Calculated properties

crystal  case  method  remark  result
HCOOH* + I* → HCOO* + HI* over Mo(321) at an I precoverage of 5.4 per nm²  in-plane cell area 1.11 nm²  harmonic transition-state theory on optB88-vdW//rev-vdW-DF2  the same calculation in rev-vdW-DF2 missed its lab check on clean surfaces' barriers; the layer rearranges into a higher form than its reference, and a lower one may exist; the path's real top is probably higher; only an estimate, as no saddle converged  log10 of the forward rate coefficient in s⁻¹ per surface site at 200 °C, for unit coverages of the reactants 8.5; log10 of the forward rate coefficient in s⁻¹ per surface site at 300 °C, for unit coverages of the reactants 9.6; log10 of the forward rate coefficient in s⁻¹ per surface site at 400 °C, for unit coverages of the reactants 10.3; log10 of the reverse rate constant in s⁻¹ at 300 °C, per site at unit coverages 9.5
elementary step Rh(acac)3* → Rh(CH3C(O)CHC(CH2)O)(acac)2* + H* on Rh(111) with 3.2 C2H5 nm⁻² preadsorbed  1.57 nm² cell, acac: acetylacetonate  harmonic transition-state theory on r2SCAN+rVV10//rev-vdW-DF2  the same calculation in rev-vdW-DF2 missed its lab check on clean surfaces' barriers; the slab's lower magnetic state isn't used; may be too fast, as any rise to the separated fragments isn't counted  log10 of the rate constant of the forward reaction in s⁻¹ at 200 °C 9.7; log10 of the rate constant of the forward reaction in s⁻¹ at 300 °C 10.3; log10 of the rate constant of the forward reaction in s⁻¹ at 400 °C 10.7
elementary step CH2CC(O)O* + O* → CHCC(O)O* + OH* on Ir(100)  -  harmonic transition-state theory on RPBE//rev-vdW-DF2  -  log10 of the forward rate coefficient in s⁻¹ per surface site at 200 °C, for unit coverages of the reactants 0.4; log10 of the forward rate coefficient in s⁻¹ per surface site at 300 °C, for unit coverages of the reactants 2.5; log10 of the forward rate coefficient in s⁻¹ per surface site at 400 °C, for unit coverages of the reactants 4.0; log10 of the reverse rate constant in s⁻¹ at 300 °C, per site at unit coverages 0.4
reaction Ru(tmm)(CO)3* → Ru(tmm)(CO)2* + CO* on Ru(10-15) precovered with 8.9 NH per nm²  1.69 nm² cell, tmm: trimethylenemethane  harmonic transition-state theory on r2SCAN+rVV10//rev-vdW-DF2  the same calculation in rev-vdW-DF2 missed its lab check on clean surfaces' barriers; may be too fast, as any rise to the separated fragments isn't counted  log10 of the rate constant of the forward reaction in s⁻¹ at 200 °C 11.8; log10 of the rate constant of the forward reaction in s⁻¹ at 300 °C 12.0; log10 of the rate constant of the forward reaction in s⁻¹ at 400 °C 12.1; log10(sr) at 300 °C, with sr the reactive sticking coefficient without blocking by the layer 0.0